According to r2SCAN, Co6 Ge6 Zr1 [P6/mmm] has a net magnetic moment μ of 0.00 μ_B/atom. According to r2SCAN, Hf1 Ti3 [P6/mmm] has a largest site-resolved magnetic moment of 0.68 Bohr magnetons, a volume magnetization μ0M of 0.00 T, an absolute spin polarisation at the Fermi level of 0.00 % and a ferromagnetic stabilization energy relative to the lowest competing magnetic order of -12 meV per magnetic atom.